{"compound": "Al2WO5", "space_group": "P-1, No. 2", "method": "HSE06", "net magnetization [μ_B/atom]": 0.00}
{"compound": "Ba4MgScRuMoO12", "space_group": "Pmmn, No. 59", "method": "r2SCAN+U+rVV10", "net magnetization [μ_B/atom]": 0.00}
{"compound": "BrF5", "space_group": "Cmc21, No. 36", "method": "r2SCAN+rVV10", "net magnetization [μ_B/atom]": 0.00}
{"compound": "Au2GaSi2", "space_group": "P21/m, No. 11", "method": "r2SCAN", "net magnetization [μ_B/atom]": 0.00}
{"compound": "Sc3WO6", "space_group": "P-1", "method": "HSE06", "net magnetization [μ_B/atom]": 0.00}
{"compound": "NaMoAsS", "space_group": "Pm, No. 6", "method": "r2SCAN+rVV10", "net magnetization [μ_B/atom]": 0.00}
{"compound": "MgZr8Pb3C6", "space_group": "P63/mcm, No. 193", "method": "r2SCAN", "net magnetization [μ_B/atom]": 0.00}
{"compound": "Sr2Ge2Si", "space_group": "Cmmm, No. 65", "method": "r2SCAN", "net magnetization [μ_B/atom]": 0.00}